DFT results

[PBE] monoclinic ordered Ge0.25Si0.75O2 [C2/m, monoclinic], neutral vacant oxygen site (Va_O) (site 1 of 3), 36-site supercell: calculated largest gap near E_F = 3.224 eV, calculated HOMO-LUMO gap = 3.224 eV
[MACE-MPA-0+D3(BJ) (machine-learned potential)] anatase hafnium oxide [I41/amd, tetragonal], (110) facet, 5.7 Å thick layer: surface energy = 1.7 J/m²
[PBEsol] orthorhombic ordered Mg0.2Zn0.8S [Imm2, orthorhombic], (100) facet, 3.8 Å thick layer: EA = 3.2 eV
[LDA] tetragonal AuPt [P4/mmm, tetragonal]: compression modulus = 236 GPa
[PBEsol] trigonal ordered In0.5Sc0.5N [P3m1, trigonal]: heat of formation = -0.9 eV/atom
[PBEsol] matlockite-type BaFBr [P4/nmm], neutral F vacancy, 24-atom cell: average outward movement of the atoms coordinating the defect site = 0.038 Å, maximum host-atom displacement Δr_max = 0.039 Å
[PBE+D3(BJ)] triclinic HgS3Sb [P-1, triclinic], isolated sheet, layer number N = 1: calculated bandgap energy = 1.3 eV
[PBE] monoclinic Al2AsIn6N7 [Cm, monoclinic], magnesium on the indium site (Mg_In) (site 5 of 6), 1/12 substitution: a = 24.36 Å, unit-cell parameter b = 3.457 Å, unit-cell edge length c = 6.179 Å, average distance from the dopant site to its 4 nearest neighbors = 2.122 Å, relative change in volume per atom = -1.358 %